Computed values

Ag6ZnSb (#123)
functional: r2SCAN
average Bader charge of Ag: -0.05 e
average Bader charge of Zn: 0.32 e
average Bader charge of Sb: 0.01 e

BaZr2F10 (#15)
functional: r2SCAN
mean Bader atomic volume of barium: 24.6 Å3
mean Bader atomic volume of zirconium: 9.7 Å3
mean Bader atomic volume of fluorine: 15.3 Å3

CaY2Cu2Al7 (#166)
functional: r2SCAN
interband contribution to ε2 at 3 eV: 15
interband contribution to ε2 at 5 eV: 6.2

PtAg3Au12 (P4/mmm)
functional: r2SCAN
CIE L*: 83
CIELAB red-green coordinate a*: 6
b*: 14
metric chroma C*ab: 15

AlCrSe3 (#36)
functional: r2SCAN+rVV10
calculated Eg: 0.84 eV

rock-salt neodymium monoselenide
functional: r2SCAN+rVV10
real dielectric function ε1(633 nm): -5.0
optical dielectric constant (imaginary part, 633 nm): 1.6

CdMn2Cl6 (#162)
functional: HSE06
largest sphere-integrated Mn moment magnitude: 4.51 Bohr magnetons

K2Tl2MnO6 (#12)
functional: r2SCAN
mean Bader atomic volume of potassium: 19.1 Å3
mean Bader atomic volume of thallium: 16.4 Å3
mean Bader atomic volume of manganese: 6.9 Å3
mean Bader atomic volume of oxygen: 14.5 Å3

HfTaO3N (#4)
functional: r2SCAN
Vzz(Hf): -14.4 ×10²¹ V/m²
asymmetry parameter η of the Hf EFG tensor: 0.91
absolute value of the nuclear quadrupole coupling constant of hafnium: 1175 MHz
frequency of the uppermost Hf NQR line: 229 MHz
Vzz(Ta): -24.4 ×10²¹ V/m²
asymmetry parameter η of the Ta EFG tensor: 0.60

Y2Pt3CuSn4 (#115)
functional: r2SCAN
average interband contribution to Im(ε) in the 800–2500 nm range: 23

RbCu(BF4)2 (#148)
functional: r2SCAN
energy above hull (E_hull): 53 meV per atom
E_coh: 4.82 eV atom⁻¹
density: 3.34 g/cm³

MgCdPdF6 (#163)
functional: r2SCAN
Vzz(Mg): 0.29 ×10²¹ V/m²
asymmetry parameter η of the Mg EFG tensor: 0.00
absolute value of the nuclear quadrupole coupling constant of magnesium: 1.40 MHz
frequency of the uppermost Mg NQR line: 0.420 MHz
Vzz(Cd): 0.98 ×10²¹ V/m²
asymmetry parameter η of the Cd EFG tensor: 0.00

SrBiF6 (#166)
functional: r2SCAN+rVV10
density: 5.80 g/cm³

Na2PbThSe4 (#10)
functional: r2SCAN+rVV10
effective electron mass in the b direction: 0.66 mₑ
effective mass mn* for electrons 2° away from [101]: 0.76 mₑ
effective mass of electrons in the [10−1] direction: 8.4 mₑ

LaAu3F12 (#167)
functional: r2SCAN
bulk modulus B: 33 GPa

BaBr3 (#11)
functional: HSE06
calculated Eg: 0.00 eV